Simulation summary

r²SCAN+rVV10 predicts that Sc4PI5 in C2/m has a perceptual lightness L* of 56, an a* coordinate in CIELAB color space of 7, a b* value of 23 and a metric chroma C*ab of 24.
r²SCAN+rVV10 predicts that TmNd2Na3Te6 in C2/m has a cell volume per atom of 32.0 A^3/atom.
DFT-r2SCAN predicts that Rh2CrTi3 in P4/mmm has an ε′(633 nm) of 1.8 and an imaginary permittivity ε″ at 633 nm of 21.
DFT-r2SCAN gives ZnMgLa2S5 in Cmc21 a linear pressure coefficient of Eg of -22.0 meV/GPa, a theoretical band gap volume deformation potential of 1.67 eV, a theoretical volume deformation potential of the minimum direct band gap of 0.94 eV and a bulk modulus of 76.0 GPa.
r²SCAN + SOC gives C14H4N2O8Zn2 in P42/mnm a r2SCAN band gap with spin-orbit coupling of 2.75 eV.
DFT-r2SCAN predicts that TlRb2SbO4 in I-4 has a mh* (ab plane) of 4.6 m_e and a hole effective mass along the c axis of 3.8 m_e.
DFT-r2SCAN predicts that PdCo2Zr8 in C2/m has an E_form of -0.17 eV per atom.
DFT-r2SCAN predicts that RuBiBa2O6 in P63/mmc has a Bi-site Vzz of -16.2 ×10²¹ V/m², an electric field gradient asymmetry η at the bismuth nucleus of 0.00, an absolute value of the nuclear quadrupole coupling constant of bismuth of 166 MHz, a max. NQR freq. (Bi) of 27.6 MHz, a Ru-site Vzz of 0.72 ×10²¹ V/m² and an electric field gradient asymmetry η at the ruthenium nucleus of 0.12.
DFT-r2SCAN predicts that Ni2CaGeSi in I4mm has a C11 of 193 GPa, a C12 of 45.3 GPa, a C13 of 75.9 GPa, a C33 of 161 GPa, a C44 of 62.0 GPa and a C66 of 39.6 GPa.
r²SCAN+rVV10 predicts that ordered CdGeAs1.5P0.5 in C2 has a density of states effective mass for electrons of 0.045 m_e, an effective conduction band density of states (300 K) of 2.4e+17 cm⁻³, a CB1–CB2 separation of 0.92 eV, a hole effective mass of 0.23 m_e, a hole density-of-states effective mass of 0.27 m_e and an effective valence band density of states (300 K) of 3.6e+18 cm⁻³.
DFT-r2SCAN gives Sn2GaSc6 in P-62m a mean Bader charge on scandium atoms of 1.30 e, a mean Bader charge on gallium atoms of -2.88 e and a mean Bader charge on tin atoms of -2.44 e.
r²SCAN+U gives CoLiF6 in P-1 a magnetic moment per atom of 0.00 Bohr magnetons per atom.